Simulation summary

According to DFT-r2SCAN, Sr2CdTeO6 (P21/c) has a volume of 14 A^3/atom.
At the r²SCAN+rVV10 level, CsHf3Sb2 (P-3m1) shows a net spin moment of 0.0 μB/atom.
At the DFT (LDA) level, Co3CdN (Pm-3m) (compare: elements) shows a calculated LDA band gap of 0.00 eV.
At the r²SCAN+U+rVV10 level, Fe2Cr2O9 (C2/c) shows a shear modulus G of 10 GPa and a Young's modulus of 22 GPa.